First-principles data

YGa3N4 in Cmc21 | r2SCAN | theoretical density: 5.99 g/cm3 | signed distance to the hull of all other phases (positive above): 40 meV/atom | cohesion energy: 4.91 eV atom⁻¹
NbO8Ta2 in P-1, triclinic | r2SCAN | ΔV/V (Li half-cell, discharged to 0.05 V): 67 %
DyN2Zr3 in P2_1/c, monoclinic | r2SCAN (remark: 4f moments left out) | total magnetic moment per atom: 0.0 μ_B/atom
AlInN4Zn3 in P3m1, trigonal | r2SCAN | formation energy from the elements: -0.3 eV atom⁻¹